First-principles data

Crystal; Space group; Case; Method; Remark; Result; experiment
NiO; Fm-3m, #225; +1.6% (001) biaxial strain, out-of-plane dimension fixed; DFT-PBEsol; "not the ground state; doubtful"; lowest optical-branch frequency at the BZ center (negative for an imaginary mode) 267.9 cm-1; -
BaAuP; P-6m2, #187; -; PET-OMat-S (machine-learned potential); -; "shear modulus (VRH average) 30.72 GPa; Hill-averaged Young's modulus 79.02 GPa; second-order elastic constant C11 120.6 GPa; second-order elastic constant C12 46.26 GPa; second-order elastic constant C13 38.41 GPa; second-order elastic constant C33 80.41 GPa"; -
BaAl2ZrO6; P2_1/c, #14; 10 GPa; r2SCAN+rVV10; -; me* 0.87 m_e; -
Sr2HfTiSe6; P4mm; -; DFT (r2SCAN); -; formation energy per atom -1.6 eV atom⁻¹; -
Rb2MnI6; Fm-3m, #225; -; DFT (r2SCAN); -; "D_calc 4.507 g/cm³; ⟨dNN⟩ 3.010 Å; a-axis lattice constant 11.33 Å; average distance from the Rb site to its 12 nearest neighbors 4.008 Å"; -
Mg2Ti4CN; P-3m1, #164; ε_[0001] = -2%, uniaxial; hybrid DFT (HSE06); -; electronic DOS in a window of about ±0.2 eV centered on the Fermi energy 0.404 states/eV per atom; -
Ag2GeS3; Cm; -; DFT (r2SCAN); doubtful: it includes the strain energy of another functional's geometry; formation energy per atom -0.1 eV atom⁻¹; Ag2GeS3 (Cmc21): formation enthalpy -198 kJ/mol (298 K, EMF)
LiHg2AlSe4; I-4, #82; -; HSE12+SOC; -; bulk modulus 46 GPa; -
TaCo2Al5; I4/mmm, #139; -; HISS+SOC; -; lowest optical-branch frequency at the BZ center (negative for an imaginary mode) 139.8 cm-1; -
antiperovskite Sr3SnO; Pm-3m; -; DFT-PBEsol; -; mean atomic volume 27 Å^3/atom; -
Mo2Al3; I4/mmm; +2.4% biaxial strain in the (001) plane; OFR2; -; "electronic DOS in a window of about ±0.2 eV centered on the Fermi energy 0.492 states/eV per atom; strain energy 11.33 meV/atom; half-trace of the in-plane stress tensor (compression negative) 5.272 GPa"; -
ordered NaInAs0.75P0.25; P1, #1; -; hybrid DFT (HSE06); -; calculated bandgap 0.8 eV; -
NbCoPtAl; F-43m, #216; -; DFT-PBEsol; -; mean atomic volume 14 Å^3/atom; -
AsOF; P2_1, #4; -0.5% (010) biaxial strain; PET-OMAD-S+D3(BJ) (machine-learned potential); -; mean atomic volume 15 Å^3/atom; -
TiV2AlC2; P6_3/mmc, #194; -; DFT (r2SCAN); -; bulk modulus 200 GPa; -
ordered MoIn0.5Ga0.5O4; Imm2, #44; 7.5 GPa; DFT (r2SCAN); -; "maximum distance from Mo to its first-shell neighbors 2.032 Å; volumetric strain -3.185 %"; -
NbW3Ni4Ge4; Pm, #6; +0.75% (001) biaxial strain; HSE03+SOC; -; calculated bandgap 0.0 eV; -
PbMg4SSe4; R3m, #160; -; DFT-PBEsol; -; mean atomic volume 21 Å^3/atom; -
Li2HgSiSTe3; Cm, #8; -; DFT-PBEsol; -; average distance from the Li site to its 4 nearest neighbors 2.636 Å; -
Ni2Cu7; Immm, #71; -; optPBE-vdW; doubtful: it includes the strain energy of another functional's geometry; formation energy per atom 0.0 eV atom⁻¹; -
In2GaBNP3; P1, #1; +1% (010) biaxial strain; SevenNet-0+D3(BJ) (machine-learned potential); -; "strain energy 1.216 meV/atom; half-trace of the in-plane stress tensor (compression negative) 1.127 GPa"; -
Nb2CoCu; I4/mmm, #139; uniaxial [110] strain of +3%, laterally clamped; DFT-PBEsol; -; "electronic DOS in a window of about ±0.2 eV centered on the Fermi energy 0.957 states/eV per atom; strain energy 12.92 meV/atom; uniaxial normal stress (compression negative) 9.225 GPa"; -
ZnGaAlS4; I-4, #82; +2.4% (001) biaxial strain; DFT-PBEsol; -; mean atomic volume 21 Å^3/atom; -
Ir5Ag; P4/mmm, #123; with the lattice vectors of Ir5Cu; DFT-PBEsol; -; calculated bandgap 0.0 eV; -